formula  symmetry  functional  enthalpy of formation [eV/atom]
AgCuAl2O4 (silver copper aluminum oxide)  P-6m2, no. 187  vdW-DF-cx  -2.13